DFT results

compound & system & functional & remark & ΔE$_{rel}$ at q = +1, initial geometry q = 0 [eV] & Huang–Rhys factor on the q = +1 potential energy surface, starting from the q = 0 structure & ħΩ (charge +1, +1/0 configuration coordinate) [meV] & ħΩ (charge 0, +1/0 configuration coordinate) [meV] \\
\hline
monoclinic HfO$_{2}$ & H$_\text{i}$, net magnetization 0 μB (q = +1), 1 μB (q = 0), metastable geometry for q = 0 & HISS & one charge is never the lowest (negative U); such values missed their lab check & 1.13 & 28 & 34 & 31 \\